Formula & Space group & Case & Theory & Result \\
\hline
RhLaP & #109 & - & HSE06 & electronic density of states near the Fermi level (within about 0.2 eV) 0.405 states/eV per atom \\
YC$_3$O$_6$H$_3$ & #160 & neutral missing hydrogen atom, simulation box of 26 atoms & r2SCAN+D3(BJ) & calculated largest gap near E$_F$ 2.439 eV; calculated energy gap between occupied and unoccupied states 2.439 eV \\
NaSc2NbN4 & Fmm2 & - & r2SCAN & cell volume per atom 12 A^3/atom \\
Na2Li2Ta3NbTe8 & Cm & - & r2SCAN & cell volume per atom 24 A^3/atom \\
MgBaSiS$_4$ & #11 & - & DD-r2SCANH & calculated largest gap near E$_F$ 4.398 eV; calculated energy gap between occupied and unoccupied states 4.398 eV \\
TlPO4 & Cmcm & In substituting for Tl, 1 in 6 & r2SCAN+D3(BJ)-ATM+SOC & calculated largest gap near E$_F$ 1.646 eV; calculated energy gap between occupied and unoccupied states 1.646 eV \\
CsNaPbF6 & P312 & - & TPSSh & calculated largest gap near E$_F$ 5.193 eV; calculated energy gap between occupied and unoccupied states 5.193 eV \\
Mg3IrCu2 & P-3m1 & (10-10) surface, 11.4 Å film & r2SCAN+SOC & electronic density of states near the Fermi level (within about 0.2 eV) 0.356 states/eV per atom \\
PdZrHfMg (110) surface & #99 & 13.8 Å thick film & PBEsol & E$_{surf}$ 1.7 J m-2 \\
Ga$_2$Rh$_4$Mg$_5$ (001) surface & #2 & 14.9 Å thick film & LDA & calculated E$_{gap}$ 0.0 eV \\
TiWHf$_2$C$_4$ (11-20) surface & #160 & 4.7 Å thick film & r2SCAN & work function φ 3.9 eV \\
CoMn$_3$ (100) surface & #139 & 3.5 Å thick film & PBEsol & work function φ 3.9 eV \\